zincblende AlP, substitutional Re impurity at the Al site (Re_Al)
functional: r²SCAN
remark: the spin is unsure
number of unpaired electrons per defect of charge +2: 2
number of unpaired electrons per defect of charge +1: 1
number of unpaired electrons per defect of charge 0: 0.0
local magnetic moment on the Re atom in charge state +2, within its PAW sphere: 1.38 μB
local magnetic moment on the Re atom in charge state +1, within its PAW sphere: 0.73 μB

zincblende CdTe in F-43m, substitutional P impurity at the Cd site (P_Cd)
functional: r2SCAN+rVV10
number of unpaired electrons per defect of charge +1: 0.0
number of unpaired electrons per defect of charge 0: 1

InAlP2 in P-4m2, substitutional Bi impurity at the In site (Bi_In)
functional: r²SCAN
number of unpaired electrons per defect of charge +2: 0.0
number of unpaired electrons per defect of charge +1: 1
number of unpaired electrons per defect of charge 0: 0.0
local magnetic moment on the Bi atom in charge state +1, within its PAW sphere: -0.01 μB

monoclinic ZrO2 in P21/c, Re on Zr's site
functional: r²SCAN
remark: the spin is unsure
number of unpaired electrons per defect of charge -3: 0.0

macedonite (PbTiO3), Pd in an interstitial position (Pd_i)
functional: r²SCAN
remark: the spin is unsure; a lower state may be missing
number of unpaired electrons per defect of charge +2: 0.0
number of unpaired electrons per defect of charge +1: 1
number of unpaired electrons per defect of charge 0: 0.0
local magnetic moment on the Pd atom in charge state +1, within its PAW sphere: 0.62 μB

luzonite-type Ga3AlAs4, substitutional Rh impurity at the Al site (Rh_Al), an ordered alloy
functional: r²SCAN
remark: the spin is unsure
number of unpaired electrons per defect of charge +2: 0.0
number of unpaired electrons per defect of charge -2: 2
local magnetic moment on the Rh atom in charge state -2, within its PAW sphere: 1.00 μB

CuAu-ordered GaAlAs2, Pd in an interstitial position (Pd_i), an ordered alloy
functional: r²SCAN
remark: the spin is unsure; a lower state may be missing
number of unpaired electrons per defect of charge +1: 1
number of unpaired electrons per defect of charge 0: 0.0
local magnetic moment on the Pd atom in charge state +1, within its PAW sphere: 0.32 μB

1T-HfS2 in P-3m1, Mo on Hf's site
functional: r2SCAN+rVV10
remark: the spin is unsure
number of unpaired electrons per defect of charge +2: 0.0
number of unpaired electrons per defect of charge +1: 1
number of unpaired electrons per defect of charge 0: 2